{"compound": "Ba2InNpS6", "space_group": "P21/c", "method": "r2SCAN", "bulk modulus [GPa]": 63}
{"compound": "rhombohedral NbH", "space_group": "R-3m, No. 166", "method": "r²SCAN+D4", "ΔHf [eV atom⁻¹]": -0.18}
{"compound": "La6Al6Sn36Sb11", "space_group": "P-3m1", "method": "r2SCAN", "volumetric mass density [g/cm^3]": 5.48, "decomposition energy (negative if stable) [meV atom⁻¹]": 29, "cohesive energy [eV atom⁻¹]": 3.56, "DOS at EF [per eV per atom]": 0.10}
{"compound": "ScTa3O6", "space_group": "P63/mcm", "method": "r2SCAN", "volumetric mass density [g/cm^3]": 9.62, "cohesive energy [eV atom⁻¹]": 7.42}
{"compound": "orthorhombic CoIrSb6", "space_group": "Pmmn, No. 59", "method": "r2SCAN", "volumetric mass density [g/cm^3]": 8.36, "decomposition energy (negative if stable) [meV atom⁻¹]": 9, "cohesive energy [eV atom⁻¹]": 3.65}
{"compound": "cubic Fe2NiSi", "space_group": "Fm-3m, No. 225", "method": "OFR2", "atomic volume [Å^3/atom]": 10.5}
{"compound": "cubic Cu3WO6", "space_group": "Pa-3, No. 205", "system": "temperature: 300", "method": "Boltzmann equation in PET-OMat, on a structure that the potential relaxed and DFT didn't", "coherence fraction κC/κL at 300 K (MLIP, BTE) [%]": 28.34, "4ph share of the total scattering rate of heat-carrying phonons at 300 K (phonon BTE with an ML potential) [%]": 11.4, "thermal-conductivity-weighted median phonon mean free path at 300 K from the BTE with a machine-learning interatomic potential [nm]": 44.6, "κph(300 K) along a from Boltzmann transport with a machine-learned force field [W/m-K]": 1.57, "MLIP-BTE κl ∥ b at 300 K [W/m-K]": 1.57, "lattice thermal conductivity κL in the c direction at 300 K from the phonon BTE with a machine learning interatomic potential [W/m-K]": 1.57}
{"compound": "trigonal BeAlAsTe", "space_group": "P3m1, No. 156", "method": "QSGW", "calculated band-gap energy [eV]": 3.17}
{"compound": "cubic SrBi3", "space_group": "Pm-3m, No. 221", "method": "anisotropic Eliashberg theory in r²SCAN", "anisotropic Migdal–Eliashberg critical temperature Tc calculated with r²SCAN [K]": 4.9, "experimental value": "superconducting temperature = 5.62 K (L1_2)"}
{"compound": "trigonal ScZr2N3", "space_group": "P-3m1, No. 164", "method": "r2SCAN", "Allen-Dynes logarithmic average frequency ωln calculated with the r2SCAN functional [meV]": 32.1, "clean-limit London penetration depth (r2SCAN) [nm]": 42, "intrinsic coherence length ξ0 from r²SCAN [nm]": 81, "superconducting gap variation over the Fermi surface (r2SCAN) [%]": 48, "λep⟨(ħω)²⟩ with the r²SCAN functional [meV²]": 1124}
{"compound": "PbGeTeSe", "space_group": "R3m", "method": "r²SCAN+rVV10", "atomic volume [Å^3/atom]": 28.4}
{"compound": "hexagonal Re6Ir", "space_group": "P63/m, No. 176", "system": "treated as non-magnetic", "method": "r2SCAN", "ΔHf [eV atom⁻¹]": -0.12}
{"compound": "orthorhombic Ba4InO", "space_group": "Cmcm, No. 63", "method": "r²SCAN+rVV10", "remark": "the magnetic order is undecided", "largest local moment [μ_B]": 0.06, "magnetic polarization J [T]": 0.06, "absolute DOS spin polarization at EF [%]": 66}
{"compound": "hexagonal Sc3NiAl3Ge2", "space_group": "P-62m, No. 189", "system": "(10-10) surface, treated as non-magnetic", "method": "r2SCAN", "WF [eV]": 3.45}
{"compound": "rock-salt PbTe", "space_group": "Fm-3m, No. 225", "method": "r²SCAN+rVV10", "bulk modulus [GPa]": 45, "experimental value": "bulk modulus = 42.6 GPa (single crystal, 200 K, from single-crystal elastic constants)"}
{"compound": "γ-CoV2O6", "system": "temperature: 300", "method": "Boltzmann equation in PET-OMat, on a structure that the potential relaxed and DFT didn't", "remark": "without scattering by spins", "MLIP-BTE κl ∥ b at 300 K [W/m-K]": 3.43, "lattice thermal conductivity κL in the c direction at 300 K from the phonon BTE with a machine learning interatomic potential [W/m-K]": 3.00}
{"compound": "YNiAs", "space_group": "P63/mmc", "system": "gap: HSE06, wavelength: 365, period: 100, width: 30, height: 150", "method": "PBEsol, with independent particles", "refractive index n of the film at 365 nm": 2.87, "365 nm k value of the film": 1.70}
{"compound": "orthorhombic Ca2YC6", "space_group": "Immm, No. 71", "method": "r2SCAN", "energy width ΔE of the transparent range above the lowest plasmon resonance [eV]": 1.23, "hyperbolic bandwidth [eV]": 0.03, "chroma in the L*a*b* color space": 49, "L* colour parameter": 27, "color coordinate a*": 49, "b* (yellowness/blueness)": -3}
{"compound": "rhombohedral Si3C2N6", "space_group": "R-3c, No. 167", "system": "(11-23) surface", "method": "r2SCAN", "VBM depth below vacuum [eV]": 6.50}
{"compound": "Al4GeSiTe2", "space_group": "P3m1", "method": "HSE06", "calculated lowest direct bandgap [eV]": 0.59}
{"compound": "tetragonal Cu2BeGeSe4", "space_group": "I-4, No. 82", "system": "temperature: 300", "method": "r2SCAN", "lattice thermal conductivity κL in the c direction at 300 K from the phonon BTE with the r2SCAN functional [W/m-K]": 8.04}
{"compound": "orthorhombic Ba2Zn5Ga3", "space_group": "Amm2, No. 38", "method": "r2SCAN", "ΔHf [eV atom⁻¹]": -0.35}
{"compound": "monoclinic ordered BeSnAs0.5P1.5", "space_group": "C2, No. 5", "method": "r2SCAN", "r2SCAN phonon thermal conductivity in the a direction at 300 K from Boltzmann transport theory [W/m-K]": 26.69, "b-axis lattice thermal conductivity at 300 K from the Boltzmann transport equation with r2SCAN [W/m-K]": 27.01, "lattice thermal conductivity κL in the c direction at 300 K from the phonon BTE with the r2SCAN functional [W/m-K]": 28.47, "MFP below which phonons contribute 50% of κ_lat at 300 K (r²SCAN, BTE) [nm]": 402.1, "isotopically pure average lattice thermal conductivity at 300 K (r2SCAN, BTE) [W/m-K]": 30.46, "Γ_4ph/Γ_total of heat-carrying phonons at 300 K (r2SCAN, BTE) [%]": 5.8}
{"compound": "cubic Li3Cd", "space_group": "Pm-3m, No. 221", "method": "r2SCAN", "G-modulus [GPa]": 9, "elastic modulus [GPa]": 25}
{"compound": "monoclinic ZrSn3O8", "space_group": "P2/m, No. 10", "method": "r²SCAN, quasi-harmonic to first order", "r²SCAN orientation-averaged coefficient of linear thermal expansion at 300 K [ppm/°C]": 3.3, "r²SCAN mean coefficient of linear thermal expansion (CLTE) between 300 and 1000 K [ppm/°C]": 4.6, "Grüneisen γ (300 K, r²SCAN)": 0.80, "(∂P/∂T)_V at 300 K (r2SCAN) [MPa/K]": 2.00}
{"compound": "monoclinic Ag2GeTe3", "space_group": "Cc, No. 9", "method": "r2SCAN", "calculated band-gap energy [eV]": 0.12, "experimental value": "Ag2GeTe3 (phase not stated): band gap = 0.25 eV (existence of the compound disputed)"}
{"compound": "rhombohedral Co3Te8", "space_group": "R-3, No. 148", "method": "r²SCAN+rVV10", "net magnetization [μB/atom]": 0.08}
{"compound": "monoclinic BaPbMg3F10", "space_group": "C2/m, No. 12", "method": "r2SCAN", "atomic volume [Å^3/atom]": 12.9}
{"compound": "triclinic Tl2Hg4AlCl9", "space_group": "P1, No. 1", "method": "HSEsol", "atomic volume [Å^3/atom]": 31.8}
{"compound": "tetragonal Zn2AsI", "space_group": "I-42d, No. 122", "method": "r2SCAN", "G-modulus [GPa]": 18, "elastic modulus [GPa]": 48}
{"compound": "orthorhombic V13O16", "space_group": "Fmm2, No. 42", "method": "SCAN", "remark": "the magnetic order is undecided", "net magnetization [μB/atom]": 0.20}
{"compound": "BaMgSc2Al2Si2O12", "space_group": "C2", "method": "r2SCAN", "atomic volume [Å^3/atom]": 12.6}